crystal & space group & case & theory & remark & E_f (close antisite pair) [eV] \\
\hline
CsCl-type RuAl & - & Al_Ru + Ru_Al antisite pair, charge: 0 & r2SCAN & - & 2.05 \\
Ba₂SrIrO₆ & C2/m, no. 12 & Ba_Sr + Sr_Ba antisite pair, charge: 0 & r2SCAN & - & 1.34 \\
Gd₂ReO₅ & P4/n, no. 85 & Gd_Re + Re_Gd antisite pair, charge: 0 & r2SCAN & - & 5.79 \\
BaAl₂As₂ & P2₁/c, no. 14 & Al_Ba + Ba_Al antisite pair, charge: 0 & r²SCAN+rVV10 & ends as another defect, in which an exchanged atom lies far from the site that it was given & 2.99 \\
BaZnPF & P4/nmm, no. 129 & Ba_Zn + Zn_Ba antisite pair, charge: 0 & r2SCAN & - & 5.58 \\
orpiment (As₂S₃) & P2₁/c, no. 14 & As_S + S_As antisite pair, charge: 0 & r²SCAN+rVV10 & - & 1.61 \\
Sc₃Rh₅B₂ & P4/mbm, no. 127 & Rh_Sc + Sc_Rh antisite pair, charge: 0 & r2SCAN & - & 3.26 \\
Mn₂Pd₇Au₃ & Fmmm, no. 69 & Mn_Pd + Pd_Mn antisite pair, charge: 0 & r2SCAN & - & -0.05 \\
Y₃Ni₄B₄C₃ & I4/mmm, no. 139 & B_Ni + Ni_B antisite pair, charge: 0 & r2SCAN & - & 2.79 \\
Sc₂SiS & Cmcm, no. 63 & Sc_Si + Si_Sc antisite pair, charge: 0 & r2SCAN & - & 5.16 \\
Mo₁₅Se₁₉ & P6₃/m, no. 176 & Mo_Se + Se_Mo antisite pair, charge: 0 & r2SCAN & ends as another defect, in which an exchanged atom lies far from the site that it was given & 3.77 \\
SrBi₂Ta₂O₉ & Aea2, no. 41 & Bi_Sr + Sr_Bi antisite pair, charge: 0 & r2SCAN & Another defect let the crystal relax to a form that is 5 meV per atom lower, so the crystal is unstable at 0 K & 0.76 \\
VSiO(PO4)2 & P4/ncc & Si and V on each other's sites, charge: 0 & r²SCAN+U & - & 3.55 \\
Sc₂RuAl₃ & P6₃/mmc, no. 194 & Al_Ru + Ru_Al antisite pair, charge: 0 & r2SCAN & - & 0.59 \\
RhSn4 & P3121 & Rh and Sn on each other's sites, charge: 0 & r2SCAN & - & 2.19 \\
SrSiO₃ & P-1, no. 2 & Si_Sr + Sr_Si antisite pair, charge: 0 & r2SCAN & ends as another defect, in which an exchanged atom lies far from the site that it was given & 4.49 \\
antipolar orthorhombic ZrO₂ & - & O_Zr + Zr_O antisite pair, charge: 0 & r2SCAN & ends as another defect, in which an exchanged atom lies far from the site that it was given & 15.04 \\
CsSn₂Cl₅ & I4/mcm, no. 140 & Cs_Sn + Sn_Cs antisite pair, charge: 0 & r²SCAN+rVV10 & - & 0.73 \\
Ca₂MgPd₂ & Immm, no. 71 & Ca_Mg + Mg_Ca antisite pair, charge: 0 & r2SCAN & - & 0.94 \\
BaAl(BO₃)F₂ & P-62c, no. 190 & Al_B + B_Al antisite pair, charge: 0 & r2SCAN & - & 2.34 \\
CuPt-ordered GaAs₀.₅P₀.₅ & - & As_Ga + Ga_As antisite pair, charge: 0 & r2SCAN & - & 2.77 \\
Y₂Rh₃Sn₅ & Cmc2₁, no. 36 & Sn_Y + Y_Sn antisite pair, charge: 0 & r2SCAN & - & 1.44 \\
Ni₇Pt & Fm-3m, no. 225 & Ni_Pt + Pt_Ni antisite pair, charge: 0 & r2SCAN & - & 0.01 \\
YScO3 & Ibca & Sc and Y on each other's sites, charge: 0 & r2SCAN & - & -0.08 \\
TiSi₂O₆ & Pbca, no. 61 & Si_Ti + Ti_Si antisite pair, charge: 0 & r2SCAN & - & 0.22 \\
GdInO3 & P63cm & Gd and In on each other's sites, charge: 0 & r2SCAN & - & 1.12 \\
suredaite (PbSnS₃) & - & Pb_Sn + Sn_Pb antisite pair, charge: 0 & r²SCAN+rVV10 & - & 1.67 \\
NbIr₃ & Pm-3m, no. 221 & Ir_Nb + Nb_Ir antisite pair, charge: 0 & r2SCAN & - & 3.74 \\
spinel Mg₂GeO₄ & - & Ge_Mg + Mg_Ge antisite pair, charge: 0 & r2SCAN & - & 2.57 \\
Ce₂N₂Se & P-3m1, no. 164 & N_Se + Se_N antisite pair, charge: 0 & r2SCAN & ends as another defect, in which an exchanged atom lies far from the site that it was given & 4.01 \\
ScZn₁₂ & I4/mmm, no. 139 & Sc_Zn + Zn_Sc antisite pair, charge: 0 & r2SCAN & - & 2.79 \\
L12 FePt₃ & - & Fe_Pt + Pt_Fe antisite pair, charge: 0 & r2SCAN & - & 1.01 \\